Calculated properties

| Formula | Space group | Method | C33 [GPa] | C44 [GPa] | C66 [GPa] | measured |
|---|---|---|---|---|---|---|
| cubic BaSnO3 | Pm-3m | r2SCAN+rVV10 | 304 | 106 | 106 | - |
| cobalt(II,III) oxide (Co₃O₄) | Fd-3m, cubic | PBE+U | 285 | 103 | 103 | - |
| Ca4GdO(BO3)3 | Cm | revPBE+D3 | 153 | 26.2 | 50.1 | - |
| LaRu4Sb12 | Im-3 | RPBE | 177 | 37.7 | 37.7 | - |
| palladium (Pd) | Fm-3m, cubic | revPBE+D3 | 246 | 81.9 | 81.9 | C44 71.73 GPa (cubic, single crystal, 300 K) |
| hcp technetium | - | BLYP | 476 | 104 | 120 | - |
| half-Heusler titanium nickel tin | F-43m, cubic | AM05 | 247 | 71.5 | 71.5 | - |
| β-gallium oxide | - | HSEsol | 372 | 57.9 | 102 | - |
| cohenite (iron carbide) | - | optB86b-vdW | 294 | 19.7 | 138 | - |
| Li-In compound LiIn | Fd-3m, cubic | B3LYP | 34.9 | 24.6 | 24.6 | C44 26.66 GPa (single crystal, 293 K, ultrasonic) |
| CaB6 | Pm-3m | AM05 | 443 | 38.7 | 38.7 | - |
| scheelite-type lead tungstate | I4₁/a, tetragonal | DFT-PBE | 85.4 | 21.8 | 33.1 | - |